rev-vdW-DF2 predicts that the band of the O-H stretch of OH bonded to Si (one mode per cell) at the reacting site after the step O-H* + Mo(NtBu)2(NMe2)2 → O-Mo(NtBu)2(NMe2)* + HNMe2 on α-cristobalite SiO2(101) with a single-silanol density of 4.9 nm⁻² (1.6 nm² surface cell) (remark: the product may have lower forms) has a mean internuclear distance r of the bonds taking part in the stretch of 0.976 angstrom. rev-vdW-DF2 predicts that the band of the Si-H stretch of SiH bonded to Cl and two Si (one mode per cell) at the reacting site before the step Cl* + H* → HCl(g) (with one atom from each of two neighbouring top atoms that aren't dimerised (SiH-Cl and GeH-H); each site atom also has an outer H) on otherwise H-passivated Si(001)-(2×1) surface (2.4 nm² surface cell) has a mean internuclear distance r of the bonds taking part in the stretch of 1.503 angstrom.